* gas-phase reaction of Co(CO)3 with CH3OH giving the oxidative-addition product CoH(CH3O)(CO)3: ωB97X-D3(BJ) net charge on the Co atom in reactant 1 by Hirshfeld partitioning 0.06 e, R_O–H (reacting bond in reactant 2) 0.96 Å, Mayer bond order of the reacting O-H bond in the second reactant 0.98, Hirshfeld charge on O in the second reactant -0.26 e